Computed values

According to PBEsol, the (100) surface of WAs2 [C2/m] (7.9 Å thick film) has a WF of 4.7 eV.
At the r²SCAN level, an isolated sheet of 3R-MoSSe (4-layer) (remark: doubtful) shows a WF of 5.9 eV.
According to PBE, the (100) surface of theta-Al2Cu [I4/mcm] (12.0 Å thick film) has a WF of 4.3 eV.
At the PBEsol level, the (001) surface of WCoB [Pnma] (13.1 Å thick film) shows a WF of 4.3 eV.
According to PBE, a substitutional Cl impurity at the O site (Cl(O)) in a sheet of VOBr (25% Cl substitution) (remark: doubtful) has a WF of 4.9 eV.
According to PBE, the (001) surface of WMo [Imma] (4.4 Å film) has a WF of 4.5 eV.
According to LDA, an isolated sheet of In2Te3 [R-3m] (2-layer) has a WF of 5.4 eV.
At the PBE level, the (010) surface of Ru2PAs [Pmc21] (6.5 Å film) shows a WF of 4.2 eV.
At the PBE level, a (100) film of IrRh5 (about 13 Å thick ({111} on the underlying cubic axes), with Co for the outermost Rh) shows a WF of 4.7 eV.
At the PBEsol level, the (100) surface of CoNiB2 [Pmn2_1] (4.5 Å thick film) shows a WF of 5.3 eV.
At the vdW-DF-cx level, the (100) surface of ordered W0.6Mo0.4 [C2/m] (10.6 Å thick film) shows a WF of 4.3 eV.
At the PBEsol level, the (100) surface of Co2NiAl [I4/mmm] (5.3 Å thick film) shows a WF of 4.7 eV.
According to PBE, a substitutional Sb impurity at the Se site (Sb(Se)) in a sheet of PtSe2 (7.14% Sb substitution) (remark: doubtful) has a WF of 5.4 eV.
At the r²SCAN level, the (010) surface of VWSi4 [Cmmm] (11.7 Å thick film) shows a WF of 4.4 eV.
According to PBE, the (010) surface of PtNiGeSi [P2_1/m] (5.4 Å thick film) has a WF of 4.7 eV.
At the PBEsol level, the (10-10) surface of α-NiS (8.8 Å thick film) shows a WF of 5.4 eV.
According to r²SCAN, a neutral Sb vacancy (V(Sb)) (site 1 of 2) in a sheet of GeSb2Te4 (simulation box of 28 atoms) (remark: doubtful) has a WF of 5.3 eV.
According to PW91, the (100) surface of Ni2InBi [Pmn21] (8.1 Å film) has a WF of 4.1 eV.
According to PBEsol, the (110) surface of CsCl-type CoAl (10.0 Å thick film) has a WF of 5.0 eV.
At the PBE level, the (001) surface of Ruddlesden-Popper Ba2RuO4 (20.4 Å thick film) shows a WF of 2.0 eV.
At the PBEsol level, a thin film exposing the (010) face of ordered Ba0.5Sr0.5Mg (~8 Å thick, indexed on the ordered crystal's axes) shows a WF of 2.7 eV.
According to r²SCAN, the (111) surface of HfRh3 [Pm-3m] (4.5 Å thick film) has a WF of 4.5 eV.
According to PW91, a thin film exposing the (10-10) face of MnZnTe2 (thickness of about 11 Å, with substitution of the outermost Te by Se) has a WF of 5.0 eV.
At the LDA level, a thin film exposing the (10-10) face of TaMo3N4 (approximately 7 Å thick) shows a WF of 4.9 eV.